DFT results

crystal  symmetry  functional  remark  bulk modulus [GPa]
AgCuIn2SeS3  P1, triclinic  DFT-PBEsol  -  66
CaMgS2  P4/mmm  PET-MAD-S 1.6 (machine-learned potential)  -  68
Ra2Zn4AsP3  Amm2  PET-MAD-S 1.6 (machine-learned potential)  -  52
MgInAlS4  I-4  PET-OMAD-S (machine-learned potential)  -  33
BaMgAgGe2  I-4m2, tetragonal  DFT-PBEsol  -  57
Mg2Cd3S3Se2  R3m, rhombohedral  PET-MAD-S 1.6+D3(BJ) (machine-learned potential)  -  56
MgNbRuNi  F-43m  DFT-PBEsol  -  182
ZrTi3Si4  Cm  DFT-PBEsol  doubtful: it relaxed to a cell whose proportions differ from the given one's by over 8%  152